[PBEsol+U] Cs1 Lu1 O6 Ti2 in Amm2, no. 38: average electron effective mass = 2.49 m_e
[DFT (r2SCAN)] Y2CdS4 thiospinel, (001) biaxial strain, ε = +1%: average electron effective mass = 0.26 m_e
[DFT (PBEsol)] Mg1 O3 Ti1 in P4mm, no. 99 (remark: doubtful): average electron effective mass = 1.02 m_e
[DFT (PBEsol)] Nb1 O10 Ta2 V1 in Pm, no. 6 (remark: doubtful): average electron effective mass = 2.57 m_e
[RPBE] Ca1 Ga1 Li1 P2 in I-4m2, no. 119: average electron effective mass = 0.29 m_e
[DFT (PBE)] Be3 S1 Se5 Zn3 in P3m1, no. 156: average electron effective mass = 0.22 m_e
[DFT-LDA] Mg1 O6 Sr2 W1 in I4/m, no. 87, (001) biaxial strain, ε = -3.6%: average electron effective mass = 1.26 m_e
[DFT-LDA] cuprite Cu2O, ε_[110] = +1%, uniaxial: average electron effective mass = 0.96 m_e [measured: unstrained Cu2O (Pn-3m): electron mass = 0.96 m_e]
[DFT-LDA] In1 O4 Sc1 Zn1 in R3m, no. 160, (0001) biaxial strain, ε = +2%: average electron effective mass = 0.26 m_e
[DFT (PBEsol)] Ba1 O6 Sr1 Ti2 in Amm2, no. 38, ε_[001] = +1.5%, uniaxial: average electron effective mass = 0.64 m_e
[GFN1-xTB (tight binding)] 6H-SiC in P63mc: average electron effective mass = 0.61 m_e [measured: electron mass = 0.61 m_e (6H)]
[PBE+D3(BJ)] Ge1 P2 Si1 in P3m1, no. 156 (remark: doubtful): average electron effective mass = 0.34 m_e